DFT results

At the r2SCAN level, an O atom (bonded to 1 In and 2 Zn; 3.80 Å from the defect) at interstitial H (charge -1; as a hydroxyl; nearest metals In at 2.7 Å, In at 2.8 Å, In at 2.9 Å, Ga at 2.9 Å and Ga at 2.9 Å) in amorphous In-Ga-Zn-O (In:Ga:Zn = 2:1:1) (remark: not checked against measurements; a learned potential made the glass; metals trap two of the electrons, and in HSE06 such forms are almost never as stable as charge +1; includes a lasting rearrangement of the glass; without the cell's charged background, about 0.2 eV higher per unit of positive charge; with the core hole its sign may differ) shows an initial-state O 1s binding energy relative to the average for oxygen in the defect-free film of -0.11 eV and a defect-induced initial-state shift in the O 1s binding energy of the same atom of 0.40 eV.
According to CCSD(T)//ωB97X-D3(BJ), the electron-induced loss of a singly charged bromine cation from gas-phase SnBr4 leaving neutral SnBr3 and 2 free electrons (remark: not checked against measurements) has an Eth (thermochemical, 0 K) of 14.64 eV.
At the r²SCAN ΔSCF on r²SCAN+rVV10 geometries level, an O atom (in C8H11O2Si; bonded to C and Si, and to Hf of the surface; one of 2 alike) of the adsorbed product of the step O-H* + SiPh(OMe)3 → O-SiPh(OMe)2* + MeOH on hydroxylated monoclinic HfO2(-111), with 2.3 terminal OH and 2.3 bridging OH per nm² (coverage 0.76 per nm²) (remark: its lab check passed, but had no case like this; the product may have lower forms) shows a binding energy Eb of the oxygen 1s level with respect to the vacuum level of the surface without adsorbates (calibrated to one measured line) of 537.11 eV, an O 1s relative binding energy (substrate line set to zero) of 1.91 eV, an initial-state component of the O 1s binding energy shift with respect to the substrate line of 1.04 eV and an O 1s final-state shift vs. the substrate line of 0.87 eV.
At the CCSD(T)//PBE0-D3(BJ) level, the gas-phase reaction WO2Br2 + NH3 → WO2Br(NH2) + HBr (remark: not checked against measurements; the barrier from the reactants' complex may be much higher) shows an enthalpy of activation at 298 K (one step, relative to separated reactants) of 69.8 kJ/mol.
According to r²SCAN+rVV10, an M-phase (P21/c) ZrO2 (-101) film with 8 layers of metal ions and vacuum on both sides (with 3 × (O replaced by NH) on each face per 35 Å² cell) (remark: not checked against measurements) has a mean cation q_Bader (cation layer 1 from the surface, two-face average) of 2.55 e, a mean cation q_Bader (cation layer 2 from the surface, two-face average) of 2.60 e, a mean cation q_Bader (cation layer 3 from the surface, two-face average) of 2.65 e and a mean cation q_Bader (cation layer 4 from the surface, two-face average) of 2.68 e.
At the PBE0-D3(BJ)//ωB97X-D3(BJ) level, the gas-phase dissociative ionization e⁻ + SnCl3(NEt2) → SnCl2(NEt2)⁺ (as loosely held pieces) + Cl + 2 e⁻ (remark: not checked against measurements) shows an Eth (thermochemical, 0 K) of 9.35 eV.
According to optB88-vdW//rev-vdW-DF2, the reaction SiH2N(CH3)2* → SiHN(CH3)2* + H* on Si-terminated C49-TiSi2(021) (axes a < c < b) (remark: not checked against measurements) has a ΔE of reaction with adsorbates at infinite separation of -0.34 eV.
According to LC-ωPBE-D3(BJ)/SMD//B3LYP-D4, OH⁻ attack on Ge(OH)3-F in water leading to Ge–F cleavage (3 further explicit waters, etchant at 1 mol/L, an alternative to the lowest path found, associative path) (remark: this method missed its lab check) has a ΔG‡(25 °C, largest rise from reactants or any earlier minimum) of 27.8 kJ/mol.
At the BEEF-vdW on rev-vdW-DF2 geometries level, an ordered monolayer of the carboxylic acid C13H10O2 (R-COOH → RCOO* + ½ H2, R = biphenyl-4-yl) on bare Cu(111) surface (5.21 molecules per nm², 2 per cell) (remark: this kind of calculation missed its lab check; such changes were mostly too negative) shows a work function shift ΔΦ on coating of -1.62 eV.
According to PBEsol, the band of the Hf-O stretch of OH bonded to Hf (mixed with the motion of the slab's own bonds; the highest in wavenumber of 3 such; one mode per cell) at the reacting site before the step Hf-O-H* + HfCl4 → Hf-O-HfCl3* + HCl (earlier: HfCl4 binds at O-H and loses Cl as HCl, then H2O replaces the grafted group's Cl with OH, releasing HCl (three times)) on α-cristobalite SiO2(101) surface with 4.9 single silanol groups per nm² (1.6 nm² cell) has an average length of the stretching bonds of 1.914 Å.
According to rev-vdW-DF2//r²SCAN+rVV10, the reaction La* + 3 Cl* + 2 Hacac(g) → La vacancy + LaCl(acac)2(g) + 2 HCl(g) at a top La atom (originally bonded to 8 Cl) on (10-10) LaCl3 surface (1.96 nm² cell) (remark: r2SCAN+rVV10 missed its lab check on which materials etch) has an overall reaction energy per removed atom of 3.68 eV.
According to transition-state theory on HSE06-D3(BJ)//r²SCAN+rVV10, the reaction Mo(cht)(CO)3 → Mo(cht)(CO)2* + CO (Mo(cht)(CO)3 = tricarbonyl(cycloheptatriene)molybdenum) at a full inhibitor layer of (dimethylamino)trimethylsilane (bound by SiMe3(NMe2) + H* → SiC3H9* + C2H7N; 2.7 per nm²) on non-crystalline Al2O3 with 7.2 surface OH groups per square nanometer (1.11 nm² cell, gas at 10 Pa) (remark: not checked against measurements; a spectator ligand has slipped on or left its metal; one patch of a glass that a learned potential made; the slab has a lower form; with estimated vibrations) has an Arrhenius activation energy Ea with the adsorbed state as initial state, T = 250 °C of 2.25 eV, a log10 of the forward rate constant from the adsorbed state (s⁻¹) at 250 °C of -9.9, a base-10 logarithm of the reverse rate coefficient in s⁻¹ at 250 °C of 9.1 and a log10 of the probability of reaction per gas-surface collision at 250 °C of -20.6.
At the r²SCAN+rVV10 level, perovskite BaTiO3:Hf (1 Hf_Ti per 8 f.u.) (stress-free, space group R3m) (remark: not checked against measurements) shows an average length of the bonds to barium of 2.845 Å, a min. Ba bond length of 2.765 Å, a Ba effective coordination number of 11.9, a maximum Ba displacement from the ideal position of 0.12 Å, an average length of the bonds to titanium of 1.946 Å and a min. Ti bond length of 1.861 Å.
At the r²SCAN+rVV10 level, Ca and Zr co-doped wurtzite AlN (16.7% and 16.7% of cation sites, respectively) ((0001) film at +2% biaxial strain, one quasi-random Al32Ca8Zr8N48 cell, single domain) shows a frozen-ion piezoelectric constant e33 of -0.42 C/m², an internal-strain part of the piezoelectric stress constant e33 of 2.69 C/m² and a clamped-ion elastic stiffness constant c33 of 344 GPa.
At the r²SCAN+rVV10 level, the reaction Ru(tmm)(CO)3 → C7H5O3Ru* + H* (by C-H scission; Ru(tmm)(CO)3 = tricarbonyl(trimethylenemethane)ruthenium) on amorphous MoO3 with 4.1 OH/nm² (model of the native oxide on Mo) (1.46 nm² cell) (remark: not checked against measurements; one patch of a glass that a learned potential made) shows an energy change of reaction from isolated reactants to adsorbed products of -1.22 eV.
At the DD-PBE0 on HSE06 geometries level, a Ni_Ga center in beta-gallium oxide (charge 0, spin 1/2, on the Ga site with 6 O at a mean 2.00 Å, about C1 symmetry, nucleus: O with 3 Ga at 1.88 to 2.12 Å and 1 Ni at 1.97 Å, 1.97 Å from the atom with the most spin) shows a ¹⁷O A_iso of -14.8 MHz, an A_dip(¹⁷O) (A∥ = A_iso + 2A_dip) of -0.46 MHz, a nuclear quadrupole coupling constant of ¹⁷O of -3.09 MHz and a Voronoi spin population of the atom of -0.006 electrons.
At the transition-state theory on optB88-vdW//r²SCAN+rVV10 level, the reaction AlMe3 → C3H8Al* + H* (by C-H scission; AlMe3 = trimethylaluminium) at a full inhibitor layer of butanethiol (bound by BuSH → C4H9S* + ½ H2; 5.7 per nm²), less one molecule per cell, on clean Ru(0001) surface (1.57 nm² cell, gas at 10 Pa) (remark: not checked against measurements; from a constrained structure, not a true saddle; the top may be a constrained point on the way into the layer; with estimated vibrations) shows an Arrhenius activation energy Ea with the adsorbed state as initial state, T = 250 °C of 0.30 eV, a log10 of the forward rate constant from the adsorbed state (s⁻¹) at 250 °C of 7.6 and a log10 of the probability of reaction per gas-surface collision at 250 °C of -4.0.
According to scalar-relativistic MP2, an isolated neutral N–Mn atom pair (lowest electronic state found, relative to the separate atoms) (remark: not checked against measurements) has an interaction energy at a separation of 0.125 Å of 8681.8 eV, an interaction energy at a separation of 0.15 Å of 6328.4 eV, an interaction energy at a separation of 0.2 Å of 3627.5 eV, an interaction energy at a separation of 0.25 Å of 2238.0 eV, an interaction energy at a separation of 0.3 Å of 1471.1 eV and an interaction energy at a separation of 0.35 Å of 1020.1 eV.
According to B2GP-PLYP-D3(BJ)//ωB97X-D3(BJ), the gas-phase dissociative electron attachment e⁻ + nHexNH2 → CH3CH2CH2CH2CH2CH2NH + H⁻ (parent molecule: hexylamine) (remark: not checked against measurements) has an Eth (thermochemical, 0 K) of 3.64 eV.
At the LAK on r²SCAN geometries level, an O atom (bonded to 1 Ga and 2 Zn; 2.00 Å from the defect) at interstitial H (charge +1; as a hydroxyl; nearest metals Ga at 2.5 Å, Ga at 2.6 Å, In at 2.6 Å, Ga at 2.9 Å and Zn at 3.1 Å) in amorphous InGaZnO4 (remark: such values missed their lab check; a learned potential made the glass) shows a ¹⁷O quadrupole coupling C_Q (eQV_zz/h) of 3.94 MHz.
At the r²SCAN+rVV10 on rev-vdW-DF2 geometries level, an ordered monolayer of the carboxylic acid C19H38O2 (R-COOH → RCOO* + ½ H2, R = octadecyl) on bare Mo(110) surface (3.58 molecules per nm², 1 per cell) (remark: not checked against measurements) shows a WF of the uncoated surface of 4.76 eV.
At the harmonic transition-state theory on rev-vdW-DF2 level, the reaction Al(C2H5)3* → Al(C2H5)2* + C2H5* on Al-terminated θ-CuAl2(001) precovered with 2.2 dmap per nm² (1.83 nm² cell, dmap: 1-dimethylamino-2-propoxide) (remark: this method missed its lab check on clean surfaces' barriers; the surface itself rearranges; it may split as it lands; the layer rearranges into a higher form than its reference, and a lower one may exist; may be too fast, as any rise to the separated fragments isn't counted) shows a log₁₀ of the forward rate constant kf (s⁻¹) at 200 °C of 1.2, a log₁₀ of the forward rate constant kf (s⁻¹) at 300 °C of 3.0 and a log₁₀ of the forward rate constant kf (s⁻¹) at 400 °C of 4.3.
At the rev-vdW-DF2//r²SCAN+rVV10 level, HfCl4 adsorbed on a full inhibitor layer of dichlorodimethylsilane (bound by SiMe2Cl2 → SiC2H6* + 2 Cl*; 2.0 per nm²), less one molecule per cell, on bare W(110) (1.48 nm² cell) (remark: not checked against measurements; the inhibitors move aside, over an unknown barrier) shows a molecular adsorption energy (negative if bound) of -2.61 eV.
According to CCSD(T)//ωB97X-D3(BJ), the gas-phase dissociative ionization e⁻ + LuMe2 → LuMe⁺ + CH3 + 2 e⁻ (remark: not checked against measurements) has an Eth (thermochemical, 0 K) of 8.52 eV.
According to HSE06 on r²SCAN geometries, the Ga vacancy at the As core of the 30° Shockley partial in GaAs (F-43m) (Burgers vector 1/6⟨112⟩, line along ⟨110⟩, glide plane (111), core structure: glide set, with its core atoms paired along the line, one defect per 16.0 Å of line) (remark: not checked against measurements) has a stable q (core site, EF − EV = Eg/2) of -2 e, a most stable charge state in the bulk with the Fermi level at mid-gap of -2 e, a (+3/+1) transition level above the bulk valence band maximum for the defect in bulk material of 0.19 eV, a (+1/-2) transition level above the bulk valence band maximum for the defect in bulk material of 0.51 eV and a (-2/-3) transition level above the bulk valence band maximum for the defect in bulk material of 0.71 eV.
According to r2SCAN, an interstitial H at the Σ5 symmetric tilt grain boundary (210)[001] in NiSi2 with the fluorite (CaF2) structure (most stable interstitial site, one solute atom per 1.30 nm²) (remark: not checked against measurements) has a segregation energy relative to an interstitial site in bulk NiSi2 (negative = favourable) of -1.38 eV.
According to PBEsol, a kink in a close-packed, triangular-microfaceted step of type B bounding the (111) terrace of Ir (iridium) (Fm-3m, no. 225) (unreconstructed, from the vicinal (13 15 7) surface with kinks 9.5 Å apart and terraces 7.8 Å wide, mean over the Ir atoms with 11 neighbours within 3.25 Å) has a z − z_bulk (z along the outward normal of the vicinal surface) of 0.05 Å, a mean bond-length relaxation (d − d_bulk)/d_bulk of 0.0 % and an occupied d-band center relative to the Fermi level of -3.60 eV.
At the r2SCAN level, 1/2[1-10](110) slip in InP (indium phosphide) (F-43m, no. 216) (remark: not checked against measurements) shows an unstable stacking fault energy γ_usf with in-plane relaxation also allowed of 1206 mJ/m² and a fractional slip displacement at the energy maximum, with lateral as well as normal relaxation of 0.5.
At the LDA on r²SCAN+rVV10 geometries level, an M-phase (P21/c) Hf0.5Zr0.5O2 (011) film with 8 layers of metal ions and vacuum on both sides (Hf and Zr in alternate planes, with 3 × (O replaced by NH) on each face per 38 Å² cell) (remark: not checked against measurements; sensitive to the arrangement of H) shows an absolute value of the vacuum-level discontinuity across the film of 0.02 eV.
According to ωB97M-V/SMD//B3LYP-D4 with no outer waters, a molecule of C6H6O in an aqueous environment (singlet; ligand, in any protonation state: phenolate) has an E_HOMO of -8.625 eV, a lowest unoccupied molecular orbital (LUMO) energy (state may be diffuse) of 1.173 eV, a solvation energy ΔE_solv in implicit solvent of -23.2 kJ/mol and a total dipole μ_tot of 1.96 D.
At the r²SCAN-D4//ωB97X-D3(BJ) level, gaseous CF3C≡CH (name: 3,3,3-trifluoropropyne) (remark: not checked against measurements; the ion is at best metastable) shows an anion vertical detachment energy of 1.45 eV.
According to transition-state theory on r²SCAN+rVV10, the reaction BCl3 → BCl2* + Cl* on pristine Si0.5Ge0.5(100) with tilted dimers in a p(2×2) arrangement (1.22 nm² cell, gas at 10 Pa) (remark: this method missed its lab check on sticking probabilities; no saddle was found; one random arrangement of the alloy) has a log10 of the one-way (forward) rate per site in s⁻¹ at 250 °C, with no reverse reaction of 4.3.